{"formula": "TS1 structure on the aqueous-phase pathway for Ge–Si scission of Ge(SiH3)3-SiH3 (a molecular model of SiGe) by the OH⁻ anion", "case": "3 further explicit waters, etchant at 1 mol/L, direct path with no adduct; at this point: Ge-O forms and Ge-Si breaks", "xc": "B3LYP-D4/C-PCM", "Ge(central)–Si(leaving) bond length [Å]": 2.562, "abs(ν_imag) [cm⁻¹]": 73, "Ge···O distance for the bond being formed [Å]": 2.299, "∠(incoming group···central atom–leaving group) [deg]": 177}